Relaxed structures from a DFT study of Be on Ga's site next to Te on As's site in GaAs (F-43m)

They can include metastable forms and reference structures, such as a clean host or a free molecule. Learned potentials proposed many of the starting structures, and made any amorphous part.

A periodic cell (As127BeGa127Te), relaxed in HSE06:
256
Lattice="-11.3671 11.3671 11.3671 11.3671 -11.3671 11.3671 11.3671 11.3671 -11.3671" pbc="T T T"
Ga 11.398 8.582 -8.551
Ga 8.582 11.398 -8.551
As 7.105 7.105 -7.099
As 12.784 7.123 -7.119
As 9.95 9.951 -7.106
As 7.123 12.784 -7.119
Ga 5.683 5.683 -5.679
Ga 11.369 5.697 -5.692
Ga 8.531 8.531 -5.686
Ga 5.697 11.37 -5.692
As 7.103 4.262 -4.259
As 12.787 4.271 -4.267
As 4.262 7.103 -4.259
As 9.947 7.107 -4.263
As 7.107 9.947 -4.263
As 4.271 12.787 -4.267
Ga 5.678 2.843 -2.838
Ga 11.367 2.847 -2.845
Ga 17.04 2.859 -2.842
Ga 2.843 5.679 -2.838
Ga 8.525 5.685 -2.842
Ga 14.206 5.69 -2.843
Ga 5.685 8.526 -2.842
Ga 11.369 8.529 -2.843
Ga 2.847 11.367 -2.845
Ga 8.529 11.369 -2.843
Ga 5.69 14.206 -2.843
Ga 2.858 17.04 -2.842
As 7.103 1.422 -1.419
As 12.787 1.424 -1.421
As 18.458 1.452 -1.402
As 4.254 4.254 -1.415
As 9.946 4.264 -1.421
As 15.624 4.272 -1.418
As 1.422 7.103 -1.419
As 7.102 7.102 -1.42
As 12.787 7.108 -1.42
As 4.264 9.946 -1.421
As 9.946 9.946 -1.421
As 1.424 12.787 -1.421
As 7.108 12.787 -1.42
As 4.272 15.624 -1.418
As 1.452 18.458 -1.402
As 1.35 1.35 -1.322
Ga 5.679 0.006 0.006
Ga 11.367 -0.001 -0.001
Ga 2.819 2.819 -0.015
Ga 8.525 2.842 -0.001
Ga 14.21 2.842 0
Ga 0.006 5.679 0.006
Ga 5.678 5.678 -0.001
Ga 11.369 5.683 -0.001
Ga 2.842 8.525 -0.001
Ga 8.524 8.524 -0.002
Ga -0.001 11.367 -0.001
Ga 5.683 11.369 -0.001
Ga 2.842 14.21 0
Be 0.105 0.105 0.105
As 1.35 -1.322 1.35
As -1.322 1.35 1.35
As 7.103 -1.419 1.422
As 12.787 -1.421 1.424
As 4.256 1.423 1.423
As 9.946 1.42 1.42
As 15.633 1.422 1.422
As 1.423 4.256 1.423
As 7.103 4.262 1.421
As 12.789 4.263 1.421
As -1.419 7.103 1.422
As 4.262 7.103 1.421
As 9.947 7.104 1.419
As 1.419 9.946 1.42
As 7.104 9.947 1.419
As -1.421 12.787 1.424
As 4.263 12.789 1.421
As 1.422 15.633 1.423
As 18.458 -1.402 1.452
As -1.402 18.458 1.452
Ga 5.678 -2.838 2.843
Ga 11.367 -2.845 2.847
Ga 2.819 -0.015 2.819
Ga 8.524 -0.001 2.842
Ga 14.21 0 2.842
Ga -0.015 2.819 2.819
Ga 5.68 2.839 2.839
Ga 11.369 2.838 2.838
Ga 17.063 2.842 2.842
Ga -2.838 5.679 2.843
Ga 2.839 5.68 2.839
Ga 8.525 5.683 2.838
Ga 14.215 5.681 2.84
Ga -0.001 8.525 2.842
Ga 5.682 8.525 2.838
Ga 11.372 8.522 2.837
Ga -2.845 11.367 2.847
Ga 2.838 11.369 2.838
Ga 8.522 11.372 2.837
Ga 0 14.21 2.842
Ga 5.681 14.215 2.84
Ga 2.842 17.063 2.842
Ga 17.04 -2.842 2.859
Ga -2.842 17.04 2.859
As 7.103 -4.259 4.262
As 12.787 -4.267 4.271
As 4.254 -1.415 4.254
As 9.946 -1.421 4.264
As 15.624 -1.418 4.272
As 1.423 1.423 4.256
As 7.103 1.421 4.262
As 12.789 1.421 4.263
As -1.415 4.254 4.254
As 4.263 4.263 4.263
As 9.945 4.257 4.257
As 15.635 4.261 4.261
As -4.259 7.103 4.262
As 1.421 7.103 4.262
As 7.104 7.104 4.262
As 12.793 7.105 4.261
As -1.421 9.946 4.264
As 4.257 9.945 4.257
As 9.948 9.948 4.254
As -4.267 12.787 4.271
As 1.421 12.789 4.263
As 7.104 12.793 4.261
As -1.418 15.624 4.272
As 4.261 15.636 4.261
Ga 5.683 -5.679 5.683
Ga 11.369 -5.692 5.697
Ga 2.843 -2.838 5.679
Ga 8.526 -2.842 5.685
Ga 14.206 -2.843 5.69
Ga 0.006 0.006 5.679
Ga 5.678 -0.001 5.678
Ga 11.369 -0.001 5.683
Ga -2.838 2.843 5.678
Ga 2.839 2.839 5.68
Ga 8.525 2.838 5.683
Ga 14.215 2.84 5.681
Ga -5.679 5.683 5.683
Ga -0.002 5.678 5.678
Ga 5.682 5.682 5.682
Ga 11.374 5.67 5.67
Ga -2.842 8.526 5.685
Ga 2.838 8.525 5.682
Ga 8.53 8.53 5.669
Ga -5.692 11.37 5.698
Ga -0.002 11.369 5.683
Ga 5.67 11.375 5.67
Ga 11.364 11.364 5.678
Ga -2.844 14.207 5.69
Ga 2.84 14.215 5.681
As 7.105 -7.099 7.105
As 12.784 -7.119 7.123
As 4.262 -4.259 7.103
As 9.947 -4.263 7.107
As 1.422 -1.419 7.103
As 7.102 -1.42 7.102
As 12.787 -1.42 7.108
As -1.419 1.422 7.103
As 4.262 1.421 7.103
As 9.947 1.42 7.104
As -4.259 4.262 7.103
As 1.421 4.262 7.103
As 7.104 4.262 7.104
As 12.793 4.261 7.105
As -7.099 7.105 7.105
As -1.42 7.102 7.102
As 4.262 7.104 7.104
As 9.938 7.089 7.089
As -4.263 9.947 7.107
As 1.419 9.947 7.104
As 7.089 9.938 7.089
As -7.119 12.784 7.123
As -1.42 12.787 7.108
As 4.261 12.793 7.105
Ga 11.475 8.433 8.433
Ga 8.432 11.475 8.432
Ga 8.531 -5.686 8.531
Ga 5.685 -2.842 8.526
Ga 11.369 -2.843 8.529
Ga 2.842 -0.001 8.525
Ga 8.524 -0.002 8.524
Ga -0.001 2.842 8.525
Ga 5.682 2.838 8.525
Ga 11.372 2.837 8.522
Ga -2.842 5.685 8.526
Ga 2.838 5.683 8.525
Ga 8.53 5.669 8.53
Ga -5.686 8.531 8.531
Ga -0.002 8.524 8.524
Ga 5.669 8.53 8.53
Ga -2.844 11.369 8.529
Ga 2.837 11.372 8.522
Ga 11.398 -8.551 8.582
Ga -8.551 11.398 8.582
As 7.107 -4.263 9.947
As 4.264 -1.421 9.946
As 9.946 -1.421 9.946
As 1.419 1.42 9.946
As 7.104 1.42 9.947
As -1.421 4.264 9.946
As 4.257 4.257 9.945
As 9.948 4.254 9.948
As -4.263 7.107 9.947
As 1.419 7.104 9.947
As 7.089 7.089 9.939
As -1.421 9.946 9.946
As 4.254 9.948 9.948
As 9.95 -7.106 9.95
As -7.106 9.95 9.95
Te 10.024 10.025 10.024
Ga 8.582 -8.551 11.398
Ga 5.697 -5.692 11.37
Ga 2.847 -2.845 11.367
Ga 8.529 -2.843 11.369
Ga -0.001 -0.001 11.367
Ga 5.683 -0.001 11.369
Ga -2.845 2.847 11.367
Ga 2.838 2.838 11.369
Ga 8.522 2.837 11.372
Ga -5.692 5.697 11.369
Ga -0.002 5.683 11.369
Ga 5.67 5.67 11.375
Ga 11.364 5.678 11.364
Ga -2.844 8.529 11.369
Ga 2.837 8.522 11.372
Ga -8.551 8.582 11.398
Ga 5.678 11.364 11.364
Ga 8.433 8.433 11.475
As 7.123 -7.119 12.784
As 4.271 -4.267 12.787
As 1.424 -1.421 12.787
As 7.108 -1.42 12.787
As -1.421 1.424 12.787
As 4.263 1.421 12.789
As -4.267 4.271 12.787
As 1.421 4.263 12.789
As 7.104 4.261 12.793
As -7.119 7.123 12.784
As -1.42 7.108 12.787
As 4.261 7.105 12.793
Ga 5.69 -2.843 14.207
Ga 2.842 0 14.21
Ga 0 2.842 14.21
Ga 5.681 2.84 14.215
Ga -2.844 5.69 14.206
Ga 2.84 5.681 14.215
As 4.272 -1.418 15.624
As 1.422 1.423 15.633
As -1.418 4.272 15.624
As 4.261 4.261 15.636
Ga 2.858 -2.842 17.04
Ga -2.842 2.859 17.04
Ga 2.842 2.842 17.063
As 1.452 -1.402 18.458
As -1.402 1.452 18.458

A periodic cell (As127BeGa127Te), relaxed in DD-r2SCAN (8.6% exact exchange):
256
Lattice="-11.3151 11.3151 11.3151 11.3151 -11.3151 11.3151 11.3151 11.3151 -11.3151" pbc="T T T"
Ga 11.345 8.54 -8.51
Ga 8.539 11.346 -8.509
As 7.071 7.072 -7.067
As 12.724 7.089 -7.085
As 9.904 9.905 -7.073
As 7.088 12.725 -7.085
Ga 5.656 5.657 -5.653
Ga 11.316 5.67 -5.665
Ga 8.491 8.492 -5.659
Ga 5.669 11.317 -5.665
As 7.069 4.242 -4.239
As 12.727 4.251 -4.247
As 4.241 7.071 -4.24
As 9.9 7.074 -4.243
As 7.073 9.901 -4.243
As 4.249 12.728 -4.247
Ga 5.652 2.83 -2.825
Ga 11.314 2.834 -2.831
Ga 16.96 2.846 -2.828
Ga 2.829 5.653 -2.825
Ga 8.485 5.659 -2.829
Ga 14.14 5.664 -2.83
Ga 5.658 8.486 -2.829
Ga 11.315 8.49 -2.83
Ga 2.832 11.315 -2.831
Ga 8.488 11.316 -2.83
Ga 5.663 14.141 -2.83
Ga 2.845 16.961 -2.828
As 7.069 1.415 -1.412
As 12.727 1.417 -1.414
As 18.371 1.446 -1.396
As 4.235 4.236 -1.409
As 9.9 4.244 -1.414
As 15.551 4.252 -1.411
As 1.414 7.07 -1.412
As 7.069 7.07 -1.414
As 12.727 7.075 -1.413
As 4.243 9.901 -1.414
As 9.899 9.9 -1.414
As 1.416 12.728 -1.414
As 7.074 12.728 -1.413
As 4.251 15.552 -1.411
As 1.445 18.372 -1.396
As 1.348 1.349 -1.32
Ga 5.652 0.006 0.006
Ga 11.313 -0.001 -0.001
Ga 2.807 2.808 -0.014
Ga 8.484 2.829 -0.001
Ga 14.144 2.829 0.001
Ga 0.004 5.653 0.006
Ga 5.652 5.653 -0.001
Ga 11.315 5.657 -0.001
Ga 2.828 8.485 -0.001
Ga 8.484 8.485 -0.002
Ga 5.656 11.316 -0.001
Ga 11.313 11.314 0
Ga 2.827 14.145 0.001
Be 0.108 0.11 0.11
As 1.348 -1.321 1.35
As -1.322 1.349 1.35
As 7.069 -1.413 1.416
As 12.727 -1.415 1.418
As 18.371 -1.396 1.446
As 4.236 1.417 1.417
As 9.899 1.413 1.413
As 15.56 1.416 1.416
As 1.416 4.237 1.417
As 7.069 4.243 1.415
As 12.729 4.243 1.415
As -1.414 7.07 1.416
As 4.241 7.071 1.415
As 9.9 7.071 1.413
As 1.411 9.9 1.413
As 7.07 9.901 1.413
As -1.416 12.728 1.418
As 4.242 12.731 1.415
As 1.415 15.561 1.416
As -1.398 18.372 1.446
Ga 5.652 -2.825 2.83
Ga 11.314 -2.832 2.834
Ga 16.96 -2.829 2.846
Ga 2.807 -0.015 2.809
Ga 8.484 -0.001 2.829
Ga 14.144 0 2.829
Ga -0.016 2.808 2.809
Ga 5.653 2.826 2.826
Ga 11.316 2.824 2.825
Ga 16.983 2.829 2.829
Ga -2.827 5.653 2.831
Ga 2.824 5.654 2.826
Ga 8.485 5.656 2.825
Ga 14.148 5.655 2.827
Ga -0.002 8.485 2.83
Ga 5.655 8.486 2.825
Ga 11.318 8.483 2.824
Ga -2.833 11.315 2.834
Ga 2.823 11.317 2.825
Ga 8.482 11.319 2.824
Ga -0.001 14.145 2.829
Ga 5.654 14.15 2.827
Ga -2.83 16.961 2.846
Ga 2.827 16.984 2.829
As 7.069 -4.24 4.243
As 4.235 -1.409 4.237
As 9.9 -1.415 4.245
As 1.416 1.417 4.238
As 7.069 1.414 4.243
As 12.729 1.414 4.243
As -1.41 4.236 4.237
As 4.242 4.243 4.244
As 9.898 4.237 4.237
As 15.562 4.241 4.242
As -4.241 7.071 4.243
As 1.413 7.071 4.243
As 7.07 7.071 4.242
As 12.733 7.072 4.242
As -1.416 9.901 4.245
As 4.235 9.899 4.237
As 9.901 9.902 4.235
As 1.413 12.731 4.244
As 7.07 12.734 4.242
As 4.24 15.563 4.242
As 12.727 -4.247 4.251
As 15.551 -1.412 4.253
As -4.249 12.728 4.251
As -1.413 15.552 4.253
Ga 11.321 5.643 5.643
Ga 8.489 8.49 5.643
Ga 5.642 11.322 5.643
Ga 5.656 -5.653 5.657
Ga 11.316 -5.665 5.671
Ga 2.829 -2.825 5.653
Ga 8.485 -2.83 5.659
Ga 14.14 -2.831 5.665
Ga 0.005 0.006 5.653
Ga 5.652 -0.002 5.653
Ga 11.315 -0.002 5.658
Ga -2.826 2.83 5.653
Ga 2.825 2.826 5.654
Ga 8.485 2.825 5.656
Ga 14.148 2.827 5.656
Ga -5.655 5.657 5.657
Ga -0.003 5.653 5.653
Ga 5.655 5.656 5.656
Ga -2.831 8.487 5.66
Ga 2.823 8.486 5.657
Ga -5.666 11.317 5.671
Ga -0.003 11.316 5.658
Ga 11.31 11.312 5.652
Ga -2.832 14.141 5.665
Ga 2.825 14.15 5.656
As 7.071 -7.067 7.073
As 12.724 -7.085 7.089
As 4.241 -4.24 7.071
As 9.9 -4.244 7.075
As 1.414 -1.413 7.071
As 7.069 -1.414 7.07
As 12.727 -1.414 7.076
As -1.414 1.415 7.071
As 4.241 1.414 7.071
As 9.9 1.413 7.072
As -4.241 4.242 7.071
As 1.413 4.242 7.071
As 7.07 4.242 7.071
As 12.733 4.241 7.072
As -7.068 7.072 7.073
As -1.415 7.07 7.07
As 4.24 7.071 7.071
As 9.892 7.054 7.055
As -4.245 9.901 7.075
As 1.412 9.901 7.072
As 7.053 9.893 7.055
As -7.086 12.726 7.089
As -1.415 12.728 7.076
As 4.24 12.734 7.072
Ga 11.422 8.391 8.391
Ga 8.39 11.423 8.391
Ga 11.345 -8.51 8.541
Ga 8.49 -5.66 8.492
Ga 5.658 -2.83 8.487
Ga 11.315 -2.831 8.49
Ga 2.828 -0.001 8.486
Ga 8.484 -0.003 8.486
Ga -0.002 2.829 8.486
Ga 5.655 2.825 8.486
Ga 11.318 2.824 8.483
Ga 8.489 5.643 8.49
Ga -2.831 5.659 8.487
Ga 2.824 5.656 8.486
Ga -5.661 8.492 8.492
Ga -0.004 8.485 8.486
Ga 5.641 8.49 8.491
Ga -8.511 11.346 8.541
Ga -2.832 11.316 8.49
Ga 2.822 11.319 8.483
As 9.903 -7.073 9.905
As 7.073 -4.244 9.902
As 4.243 -1.415 9.901
As 9.899 -1.415 9.901
As 1.411 1.412 9.9
As 7.07 1.413 9.901
As -1.416 4.244 9.901
As 4.236 4.237 9.9
As 9.901 4.234 9.903
As -4.245 7.075 9.902
As 1.412 7.071 9.901
As 7.053 7.054 9.893
As -7.074 9.905 9.905
As -1.416 9.9 9.901
As 4.233 9.902 9.903
Te 9.972 9.973 9.974
Ga 8.539 -8.51 11.346
Ga 5.669 -5.665 11.318
Ga 2.832 -2.832 11.316
Ga 8.488 -2.831 11.317
Ga 5.656 -0.002 11.317
Ga 11.313 -0.001 11.314
Ga -2.833 2.833 11.316
Ga 2.823 2.824 11.317
Ga 8.482 2.824 11.32
Ga 5.642 5.643 11.323
Ga -5.666 5.67 11.318
Ga -0.003 5.657 11.317
Ga 11.31 5.651 11.312
Ga -8.511 8.54 11.346
Ga -2.832 8.49 11.317
Ga 2.822 8.483 11.32
Ga 5.65 11.312 11.312
Ga 8.389 8.39 11.424
As 7.088 -7.085 12.726
As 4.249 -4.247 12.729
As 1.416 -1.415 12.729
As 7.074 -1.414 12.729
As -1.416 1.417 12.729
As 4.242 1.414 12.731
As 1.413 4.243 12.731
As 7.07 4.241 12.734
As -4.249 4.251 12.729
As -7.086 7.089 12.726
As -1.415 7.075 12.729
As 4.24 7.072 12.734
Ga 5.663 -2.831 14.142
Ga 2.827 0 14.145
Ga -0.001 2.828 14.145
Ga 5.654 2.827 14.15
Ga -2.832 5.664 14.142
Ga 2.825 5.655 14.15
As 4.251 -1.412 15.553
As 1.415 1.416 15.562
As 4.24 4.241 15.564
As -1.413 4.252 15.552
Ga 2.845 -2.829 16.961
Ga -2.83 2.846 16.961
Ga 2.827 2.829 16.984
As 1.444 -1.396 18.373
As -1.398 1.446 18.373

A periodic cell (As127BeGa127Te), relaxed in r2SCAN:
256
Lattice="-11.3357 11.3357 11.3357 11.3357 -11.3357 11.3357 11.3357 11.3357 -11.3357" pbc="T T T"
Ga 11.366 8.556 -8.525
Ga 8.555 11.367 -8.525
As 7.084 7.085 -7.079
As 12.748 7.102 -7.098
As 9.922 9.923 -7.086
As 7.101 12.749 -7.098
Ga 5.666 5.667 -5.663
Ga 11.337 5.681 -5.675
Ga 8.506 8.507 -5.67
Ga 5.68 11.338 -5.675
As 12.75 4.259 -4.255
As 9.918 7.087 -4.251
As 7.086 9.919 -4.251
As 4.257 12.751 -4.255
As 7.082 4.25 -4.247
As 4.249 7.083 -4.247
Ga 5.662 2.835 -2.83
Ga 11.334 2.839 -2.836
Ga 16.99 2.851 -2.834
Ga 2.834 5.663 -2.83
Ga 8.501 5.669 -2.834
Ga 14.166 5.675 -2.835
Ga 5.668 8.502 -2.834
Ga 11.336 8.505 -2.835
Ga 2.838 11.336 -2.836
Ga 8.504 11.337 -2.835
Ga 5.673 14.167 -2.835
Ga 2.85 16.992 -2.834
As 7.082 1.418 -1.415
As 12.75 1.42 -1.417
As 18.404 1.449 -1.398
As 4.243 4.244 -1.411
As 9.918 4.252 -1.417
As 15.579 4.26 -1.414
As 1.417 7.083 -1.415
As 7.081 7.083 -1.416
As 12.75 7.088 -1.416
As 4.251 9.919 -1.417
As 9.917 9.918 -1.417
As 1.419 12.751 -1.417
As 7.087 12.751 -1.416
As 4.259 15.58 -1.414
As 1.448 18.406 -1.398
As 1.349 1.351 -1.321
Ga 5.662 0.006 0.006
Ga 11.334 -0.001 -0.001
Ga 2.812 2.813 -0.014
Ga 8.5 2.834 -0.001
Ga 14.169 2.834 0.001
Ga 0.004 5.663 0.006
Ga 5.662 5.663 -0.001
Ga 11.336 5.667 -0.001
Ga 2.833 8.501 -0.001
Ga 8.499 8.501 -0.002
Ga 5.666 11.337 -0.001
Ga 11.333 11.334 0
Ga 2.832 14.171 0.001
Be 0.108 0.109 0.11
As 7.082 -1.415 1.418
As 12.75 -1.418 1.42
As 18.404 -1.399 1.449
As 1.349 -1.322 1.351
As -1.323 1.35 1.351
As 4.243 1.419 1.42
As 9.917 1.415 1.415
As 15.589 1.418 1.419
As 1.418 4.245 1.42
As 7.082 4.25 1.417
As 12.753 4.251 1.417
As -1.416 7.083 1.418
As 4.249 7.083 1.417
As 9.918 7.084 1.416
As 1.414 9.918 1.416
As 7.083 9.919 1.416
As -1.419 12.751 1.42
As 4.25 12.754 1.417
As 1.417 15.59 1.419
As -1.4 18.406 1.449
Ga 5.662 -2.83 2.835
Ga 11.335 -2.837 2.839
Ga 2.812 -0.015 2.814
Ga 8.5 -0.001 2.835
Ga 14.169 0 2.834
Ga -0.016 2.813 2.814
Ga 5.663 2.831 2.831
Ga 11.336 2.829 2.83
Ga 17.014 2.834 2.834
Ga -2.832 5.663 2.836
Ga 2.83 5.664 2.831
Ga 8.5 5.666 2.83
Ga 14.174 5.665 2.832
Ga -0.002 8.501 2.835
Ga 5.665 8.501 2.83
Ga 11.339 8.498 2.829
Ga -2.838 11.336 2.839
Ga 2.828 11.337 2.83
Ga 8.497 11.34 2.829
Ga -0.001 14.171 2.834
Ga 5.664 14.175 2.832
Ga 2.833 17.015 2.834
Ga 16.99 -2.834 2.852
Ga -2.835 16.992 2.852
As 4.243 -1.412 4.244
As 1.418 1.419 4.245
As -1.413 4.244 4.244
As 9.916 4.244 4.245
As 15.591 4.249 4.25
As 7.083 7.084 4.25
As 12.756 7.084 4.249
As 4.243 9.917 4.245
As 9.919 9.92 4.242
As 7.083 12.757 4.249
As 4.248 15.592 4.249
As 12.75 -4.255 4.259
As 7.082 -4.248 4.25
As 9.918 -1.417 4.252
As 15.579 -1.414 4.261
As 7.082 1.417 4.251
As 12.753 1.417 4.251
As 4.25 4.251 4.251
As -4.249 7.083 4.25
As 1.415 7.083 4.251
As -1.419 9.919 4.253
As -4.256 12.751 4.259
As 1.415 12.754 4.251
As -1.416 15.58 4.261
Ga 5.666 -5.664 5.668
Ga 11.337 -5.676 5.681
Ga 2.834 -2.831 5.664
Ga 8.501 -2.835 5.67
Ga 14.166 -2.836 5.675
Ga 0.005 0.006 5.664
Ga 5.662 -0.002 5.663
Ga 11.336 -0.002 5.668
Ga -2.832 2.835 5.664
Ga 2.83 2.831 5.664
Ga 8.5 2.83 5.667
Ga 14.174 2.832 5.666
Ga -5.665 5.667 5.668
Ga -0.003 5.663 5.663
Ga 5.665 5.666 5.667
Ga 11.342 5.653 5.654
Ga -2.836 8.502 5.67
Ga 2.829 8.501 5.667
Ga 8.504 8.506 5.653
Ga -5.677 11.338 5.681
Ga -0.003 11.337 5.668
Ga 5.652 11.343 5.654
Ga 11.331 11.332 5.662
Ga -2.837 14.167 5.675
Ga 2.831 14.176 5.666
As 7.084 -7.08 7.085
As 12.748 -7.098 7.103
As 9.918 -4.252 7.088
As 4.249 -4.248 7.084
As 1.417 -1.415 7.084
As 7.082 -1.417 7.083
As 12.75 -1.417 7.088
As -1.416 1.418 7.084
As 4.249 1.417 7.084
As 9.918 1.415 7.085
As -4.249 4.25 7.084
As 7.083 4.249 7.084
As 12.756 4.249 7.085
As 1.416 4.25 7.084
As -7.081 7.085 7.085
As -1.418 7.083 7.083
As 4.248 7.084 7.084
As 9.91 7.067 7.067
As -4.253 9.919 7.088
As 1.414 9.919 7.085
As 7.066 9.911 7.068
As -7.1 12.749 7.103
As -1.418 12.751 7.089
As 4.248 12.757 7.085
Ga 11.443 8.406 8.406
Ga 8.405 11.444 8.406
Ga 8.506 -5.67 8.508
Ga 5.668 -2.835 8.503
Ga 11.336 -2.836 8.506
Ga 2.833 -0.001 8.501
Ga 8.5 -0.003 8.501
Ga -0.002 2.834 8.501
Ga 5.665 2.83 8.502
Ga 11.339 2.829 8.499
Ga -2.836 5.669 8.503
Ga 2.829 5.666 8.502
Ga 8.505 5.653 8.506
Ga -5.671 8.507 8.508
Ga -0.004 8.501 8.501
Ga 5.652 8.506 8.506
Ga -2.837 11.337 8.506
Ga 2.827 11.34 8.499
Ga 11.365 -8.526 8.557
Ga -8.527 11.367 8.557
As 9.922 -7.086 9.923
As 7.086 -4.251 9.92
As 4.251 -1.417 9.919
As 9.917 -1.417 9.919
As 1.414 1.415 9.919
As 7.083 1.415 9.919
As 4.243 4.244 9.918
As 9.919 4.242 9.921
As -1.418 4.252 9.919
As -4.253 7.087 9.92
As 1.414 7.084 9.919
As 7.066 7.067 9.911
As -7.087 9.923 9.923
As -1.419 9.918 9.919
As 4.241 9.92 9.921
Te 9.991 9.992 9.993
Ga 5.68 -5.676 11.339
Ga 2.838 -2.837 11.336
Ga 8.504 -2.836 11.338
Ga 5.666 -0.002 11.337
Ga 11.333 -0.001 11.335
Ga -2.838 2.839 11.336
Ga 2.828 2.829 11.338
Ga 8.497 2.829 11.34
Ga -5.677 5.681 11.338
Ga -0.003 5.667 11.337
Ga 5.652 5.653 11.343
Ga 11.331 5.662 11.333
Ga -2.837 8.505 11.337
Ga 2.828 8.498 11.34
Ga 5.661 11.332 11.333
Ga 8.555 -8.526 11.367
Ga 8.404 8.405 11.445
Ga -8.527 8.556 11.367
As 7.101 -7.098 12.749
As -7.1 7.102 12.749
As 4.257 -4.255 12.752
As 1.419 -1.418 12.752
As 7.087 -1.417 12.752
As -1.419 1.42 12.752
As 4.25 1.417 12.754
As 7.083 4.249 12.758
As -4.256 4.259 12.752
As 1.416 4.251 12.754
As -1.418 7.088 12.752
As 4.248 7.084 12.758
Ga 5.673 -2.836 14.167
Ga 2.832 0 14.171
Ga -0.001 2.834 14.171
Ga 5.664 2.832 14.176
Ga -2.837 5.674 14.167
Ga 2.831 5.665 14.176
As 4.259 -1.414 15.581
As 1.417 1.418 15.59
As 4.248 4.249 15.592
As -1.415 4.26 15.581
Ga 2.85 -2.834 16.992
Ga 2.833 2.834 17.015
Ga -2.835 2.851 16.992
As 1.447 -1.399 18.406
As -1.4 1.449 18.406
